hafnium dioxide in Pca21, no. 29, nearest-neighbor C_O–C_O pair, charge -1, spin 1/2, on the O site with 4 Hf at a mean 2.18 Å and the O site with 4 Hf at a mean 2.18 Å, about C1 symmetry, nucleus: Hf with 6 O at 2.05 to 2.27 Å and 1 C at 2.33 Å, 3.56 Å from the atom with the most spin by PBEsol on HSE06 geometries (remark: hardly checked against measurements for such a metal; the electron may be partly the host's own; the orbital term is left out, and may be large; the isotropic part lacks core polarization) => isotropic hyperfine coupling constant of ¹⁷⁷Hf 72.6 MHz, ¹⁷⁷Hf dipolar HFC A_dip (A∥ = A_iso + 2A_dip) 4.25 MHz